First-principles data

crystal  space group  functional  bulk modulus [GPa]
Ta2NiRh2Ir3  P-4m2  r2SCAN meta-GGA  310
ZnDyCsSe3  Cmcm  r²SCAN+rVV10  30
CoNi3Te8  P-3m1  r2SCAN meta-GGA  40
HgBaO2  R-3m  r2SCAN meta-GGA  52
LiZr3Au2N  Fd-3m  r2SCAN meta-GGA  140
NaSr7O7F  P213  DFT (PBEsol)  81
Ni5Ac  P6/mmm  r2SCAN meta-GGA  136
FeMnZr2Si2  Pmc21  r2SCAN meta-GGA  137
SrLiAs  P-6m2  r²SCAN+rVV10  42
Zr25Te48  P-31m  r2SCAN meta-GGA  24
Co8Se3S13  P1  r2SCAN meta-GGA  111
Ni2Na3O6  C2/m  r2SCAN meta-GGA  111
Bi2Ge2O7  Fd-3m  r2SCAN meta-GGA  199
Ta5C3N  Cm  r2SCAN meta-GGA  305
Rb2Nb6P3S6  P-62m  r2SCAN meta-GGA  82
NbRbTeO6  Ima2  r2SCAN meta-GGA  115